First-principles data

Within HSE06 on r²SCAN geometries, an O atom (bonded to 3 In and 1 Zn; 2.78 Å from the defect) at an O vacancy (charge +2; the missing O was bonded to 2 In, 1 Ga and 1 Zn; nearest metals In at 2.3 Å, In at 2.6 Å, Zn at 2.7 Å, Ga at 2.7 Å and In at 3.4 Å) in amorphous In-Ga-Zn-O (In:Ga:Zn = 2:3:1) (remark: such values missed their lab check; a learned potential made the glass) is found to have a ¹⁷O NMR quadrupolar coupling parameter C_Q of -4.78 MHz.
Within HISS, one Cl atom replacing one O atom in amorphous In-Ga-Zn oxide (In:Ga:Zn atomic ratio 4:2:3) (O site originally coordinated by three In atoms at 2.05, 2.10 and 2.11 Å) (remark: a learned potential made the glass; not checked against measurements; one site in one model; one of its charges may have a lower form; includes a lasting rearrangement of the glass) is found to have a (1+/1−) charge transition level below the CBM of -0.71 eV.
the reaction Co(Me-amd)2* → Co(CH3NC(CH2)NCH3)(Me-amd)* + H* on Si-terminated CoSi2(111) precovered with 16.1 Si per nm² (1.49 nm² cell, Me-amd: N,N'-dimethylacetamidinate) was studied in harmonic transition-state theory on RPBE//rev-vdW-DF2 (remark: may be too fast, as any rise to the separated fragments isn't counted), where its log10 of the rate constant of the forward reaction in s⁻¹ at 200 °C equals -3.1, its log10 of the rate constant of the forward reaction in s⁻¹ at 300 °C equals -0.5, its log10 of the rate constant of the forward reaction in s⁻¹ at 400 °C equals 1.4 and its log10 of the reaction probability per incident gas molecule at 300 °C equals -10.9.
Within r²SCAN, tetragonal tantalum trialuminide [I4/mmm] (D0₂₂, equal biaxial tensile strain within the (110) plane, zero stress along the plane normal) (remark: past the first instability in r2SCAN) is found to have an in-plane normal stress in the [001] direction at the highest stress (tensile positive, compressive negative) of 26.6 GPa, a normal stress σ acting in the plane at 90° to [001], at the highest point of the stress-strain curve (σ > 0 in tension) of 25.3 GPa, a shortest Ta–Al bond length at peak stress among bonds present in the unstrained crystal of 2.62 Å, a length of the longest original Ta–Al bond at the stress maximum of 3.25 Å, a shortest Al–Al bond length at peak stress among bonds present in the unstrained crystal of 2.62 Å and a length of the longest original Al–Al bond at the stress maximum of 3.25 Å.
Hf on Ga's site next to Zn on Ga's site in β-Ga2O3 [C2/m] (charge +1, spin 1/2, on the Ga site with 4 O at a mean 1.84 Å and the Ga site with 6 O at a mean 2.00 Å, about C1 symmetry, nucleus: Ga with 6 O at 1.92 to 2.06 Å, 2.02 Å from the atom with the most spin) was studied in HSE06, where its ∫(ρ↑ − ρ↓) dV over the atom's Voronoi cell equals -0.005 electrons, its Ns↑ − Ns↓ in the atom's PAW sphere equals -0.003 electrons and its p-orbital spin population in the atom's PAW sphere equals -0.005 electrons.
A Sc substitutional on Ga next to a Mg substitutional on Ga in α-gallium mononitride (charge -1, atom: Mg with 4 N at 2.03 Å, part of the defect) was studied in r²SCAN ΔSCF (remark: such values missed their lab check, which had only other elements; the frozen core may make Mg's shifts 10 to 20% too large), where its Mg 2p core-level binding energy shift relative to substitutional Mg on the Ga site in charge state -1 equals 0.01 eV, its Mg 2p initial-state CLS vs. Mg_Ga (q = -1) equals 0.04 eV and its final-state component of the Mg 2p CLS (vs. Mg_Ga with q = -1) equals -0.03 eV.
Cleavage fracture on a (100) plane decorated with Si_Cu substitutional defects in cubic copper [Fm-3m] (3.92 Si atoms/nm² (1 per 4 primitive surface cells), charge-neutral supercell, cleaved between atomic layers 1.79 Å apart) was studied in PBEsol on rescaled r²SCAN geometries (remark: not checked against measurements), where its change in work of separation per Si solute atom vs. the undoped crystal, without surface relaxation equals -0.21 eV, its maximum traction under rigid separation (estimated at the r2SCAN peak-traction opening) equals 24.2 GPa and its relative change in peak traction compared with the pure crystal, estimated at the r2SCAN peak opening equals -2.8 %.
A Zn atom (bonded to 5 O; 3.92 Å from the defect) at an O vacancy holding one H (charge -1; as H on metal; the missing O was bonded to 1 Ga and 2 Zn; nearest metals Zn at 1.6 Å, Ga at 1.6 Å, Zn at 2.6 Å, Zn at 2.7 Å and Zn at 3.4 Å) in amorphous In-Ga-Zn-O (In:Ga:Zn = 2:1:1) was studied in HSE06 on r²SCAN geometries (remark: such values missed their lab check; a learned potential made the glass; it may ionize in a larger cell; metals trap two of the electrons, and in HSE06 such forms are almost never as stable as charge +1), where its zinc-67 quadrupolar coupling C_Q equals -25.6 MHz.
Within rev-vdW-DF2, IrCl(CO)3* dissociation to IrCl(CO)2* + CO* on Ir-precovered IrAl(110) (Al/Ir termination, 15.6 Ir adatoms nm⁻²) (surface cell area 1.02 nm²) (remark: this method missed its lab check on clean surfaces' barriers; the barrier may be far too high, as the path may not begin at the reactant's lowest pose; the clean surface's value is doubtful) is found to have a coverage-induced shift of the transition-state energy from its clean-surface value, both relative to the gas phase of -0.52 eV.
Within r²SCAN, an O atom (bonded to 2 Ga and 1 Zn at 1.82 to 1.95 Å) in amorphous In-Ga-Zn-O (In:Ga:Zn = 1:3:2) (pristine, quenched model 8) (remark: such values missed their lab check; a learned potential made the glass) is found to have a ¹⁷O NMR quadrupolar coupling parameter C_Q of 4.54 MHz and an EFG asymmetry parameter η of 0.76.
The reaction (O)2Al(OiPr)* + H2O → (O)2Al(OH)* + iPrOH (co-reactant's ligand exchange; following O-H* + AlMe2(OiPr) → O-AlMe(OiPr)* + CH4 and then O-H* + O-AlMe(OiPr)* → (O)2Al(OiPr)* + CH4; the grafted Al is bonded to two O and one OH of the surface) on hydroxylated α-Al2O3(0001), with 15.3 bridging OH per nm² (1.37 nm² cell) was studied in r²SCAN+rVV10 (remark: not checked against measurements), where its E_ads before reaction (negative = bound) equals -0.79 eV, its reaction energy after desorption of the gaseous product, relative to the separated reactants equals 0.13 eV, its energy of reaction from isolated reactants to adsorbed products, before any product desorbs equals -0.06 eV and its product desorption energy equals 0.20 eV.
the 4H polytype of SiC (P6₃mc) with thallium substituted for 2.78% of its carbon atoms (1.3×10²¹ dopants per cm³) (dopants: neutral and periodic, site: hexagonal, neighbors: 4 Si, lattice: undoped r2SCAN, site symmetry: 3m, SOC: off) was studied in TASK on r²SCAN geometries (remark: not checked against measurements; another form is close in energy, and other methods may prefer it), where its calculated minority-channel Tl p gap-level centroid, E − E_VBM equals 1.82 eV, its calculated minority-spin Tl p in-gap band minimum relative to the VBM equals 1.28 eV, its calculated top of the minority-spin Tl p level in the gap above the valence band edge equals 2.59 eV, its filling of the minority-spin Tl p level in the gap equals 74 % and its share on Tl of the minority-spin Tl p level in the gap equals 32 %.